First-principles data

crystal  space group  case  functional  remark  result
alpha′-InAg₃  #221  (111) biaxial strain, ε = +0.8%  GGA-PBE  doubtful  electronic density of states near the Fermi level (within about 0.2 eV) 0.317 states/eV per atom; strain energy per atom 0.126 meV/atom
monoclinic AlInIr₄B₄  #12  -  vdW-DF2  -  electronic density of states near the Fermi level (within about 0.2 eV) 0.164 states/eV per atom
cubic LiNb  #221  -  GGA-PBEsol  -  electronic density of states near the Fermi level (within about 0.2 eV) 0.639 states/eV per atom; ⟨v_F⟩ 4.913 10⁵ m/s
monoclinic Ni₄SiGe₃  #6  [001] axis strained by +2%, remaining dimensions unchanged  optB88-vdW  -  electronic density of states near the Fermi level (within about 0.2 eV) 0.316 states/eV per atom
KTiOSe  Pmm2  +1.5% biaxial strain in the (100) plane  GGA-PBE  -  electronic density of states near the Fermi level (within about 0.2 eV) 0.519 states/eV per atom; ⟨v_F⟩ 1.940 10⁵ m/s; spin polarization around the Fermi energy 96.76 %; maximum local spin moment 0.816 μ_B
tetragonal IrLaKO₄  #107  -  rSCAN  -  electronic density of states near the Fermi level (within about 0.2 eV) 0.543 states/eV per atom
Ni2AlFe  P4/mmm  -  r²SCAN  -  electronic density of states near the Fermi level (within about 0.2 eV) 0.630 states/eV per atom; ⟨v_F⟩ 3.648 10⁵ m/s; spin polarization around the Fermi energy -49.33 %; maximum local spin moment 3.101 μ_B
HfTaSi2  P4/mmm  -  LDA  -  electronic density of states near the Fermi level (within about 0.2 eV) 0.529 states/eV per atom; ⟨v_F⟩ 4.768 10⁵ m/s; Voigt–Reuss–Hill shear modulus 63.44 GPa; aggregate Young's modulus Y (VRH) 167.6 GPa; elastic constant C11 238.6 GPa; elastic constant C12 185.7 GPa